Computed values

Al$_4$BSb$_3$As$_2$ in No. 8 by r2SCAN (remark: doubtful: it includes the strain energy of another functional's geometry) => alloy formation enthalpy from the Imm2 parent compounds Al$_4$BSb$_5$ and Al$_4$BAs$_5$ 4.134 meV/atom